compound & space group & theory & result \\
\hline
CuCd(AsO4)(OH) & Pnma & r2SCAN & E(VB) − E(VB−1) in the spin channel of the valence-band maximum 0.03 eV \\
triclinic Mn$_{12}$O$_{7}$F$_{17}$ & P1, No. 1 & r²SCAN+U & E(VB) − E(VB−1) in the spin channel of the valence-band maximum 0.27 eV \\
monoclinic WK$_2$Br$_4$Cl$_2$ & #12 & r²SCAN+U+rVV10 & E(VB) − E(VB−1) in the spin channel of the valence-band maximum 0.22 eV \\
K4Ce3ScS8 & R-3m & r²SCAN+rVV10 & E(VB) − E(VB−1) in the spin channel of the valence-band maximum 0.00 eV; energy distance to the opposite-spin VBM 0.03 eV \\
monoclinic bismuth manganese oxide Bi$_{3}$MnO$_{7}$ & Pm, No. 6 & r²SCAN+U & E(VB) − E(VB−1) in the spin channel of the valence-band maximum 0.00 eV \\
Cs2NaUBr6 & Fm-3m & r²SCAN+U & E(VB) − E(VB−1) in the spin channel of the valence-band maximum 0.00 eV; energy distance to the opposite-spin VBM 2.49 eV \\
orthorhombic manganese molybdenum nitride MnMoN$_{2}$ & Pbcm, No. 57 & r2SCAN & E(VB) − E(VB−1) in the spin channel of the valence-band maximum 0.00 eV \\
FeGaTeO6 & P-31c & r²SCAN+U & E(VB) − E(VB−1) in the spin channel of the valence-band maximum 0.01 eV \\